With r2SCAN+rVV10, we obtain for NaGa5S8 (P-4) a ρ_calc of 3.45 g/cm³, an energy above the convex hull of competing phases of 69 meV atom⁻¹ and an E_coh of 3.77 eV atom⁻¹.

Calculations on U4V2O13(SeO4)4 (P-1) with r2SCAN+D4 yield a ρ_calc of 5.09 g/cm³ and an energy above the convex hull of competing phases of 23 meV atom⁻¹.

Calculations on the vanadium sulfide VS (Pmmn) with r2SCAN yield a ρ_calc of 4.33 g/cm³, an energy above the convex hull of competing phases of 110 meV atom⁻¹ and an E_coh of 5.02 eV atom⁻¹. Experimentally, VS (phase not stated) has a density of 4.89 g/cm³.

Calculations on the silver bismuth oxide AgBi2O4 (P4/ncc) with r2SCAN yield a ρ_calc of 8.29 g/cm³, an energy above the convex hull of competing phases of 20 meV atom⁻¹ and an E_coh of 3.64 eV atom⁻¹.

Calculations on the mercury aluminum sulfide HgAl2S3 (P-3m1) with r2SCAN yield a ρ_calc of 4.35 g/cm³, an E_coh of 3.75 eV atom⁻¹ and a density of states at the Fermi level of 0.08 per eV per atom.

With r2SCAN+U, we obtain for the sodium vanadium oxide Na3VO4 (I-42m) a ρ_calc of 2.59 g/cm³ and an energy above the convex hull of competing phases of 22 meV atom⁻¹. As measured, Na3VO4 (cubic) has a density of 2.722 g/cm³.

Calculations on Ag8Mn7TeF48 (P1) with r2SCAN+U yield a ρ_calc of 4.51 g/cm³, an energy above the convex hull of competing phases of 12 meV atom⁻¹ and a density of states at the Fermi level of 0.25 per eV per atom.

Calculations on rhombohedral Sb2Se3 (R-3m) with r2SCAN+rVV10 yield a ρ_calc of 5.87 g/cm³, an energy above the convex hull of competing phases of 17 meV atom⁻¹ and an E_coh of 3.01 eV atom⁻¹. In experiments on Sb2Se3 (Pnma), the cohesive energy is 2.82 eV per atom (heats of formation). In experiments on Sb2Se3 (orthorhombic, Pnma), the density is 5.81 g/cm³.

Calculations on Bi5SbO8(NO3)4 (P2) with optB86b-vdW yield a ρ_calc of 6.63 g/cm³ and an energy above the convex hull of competing phases of 40 meV atom⁻¹.

Calculations on Hf4Hg3PbN2 (P-3m1) with r2SCAN yield a ρ_calc of 14.26 g/cm³, an E_coh of 4.72 eV atom⁻¹ and a density of states at the Fermi level of 0.424 per eV per atom.

Calculations on the zirconium nitride ZrN (P63/mmc) with r2SCAN yield a ρ_calc of 7.12 g/cm³, an E_coh of 7.05 eV atom⁻¹ and a density of states at the Fermi level of 0.198 per eV per atom. Experiment gives ZrN (Fm-3m) a cohesive energy of 335 kcal/mol. Experiment gives ZrN (NaCl type, Fm-3m) a density of 7.349 g/cm³ (X-ray density).

Calculations on the potassium silver bismuth telluride K4AgBiTe (R3m) with r2SCAN+rVV10 yield a ρ_calc of 3.35 g/cm³, an energy above the convex hull of competing phases of 99 meV atom⁻¹ and an E_coh of 2.35 eV atom⁻¹.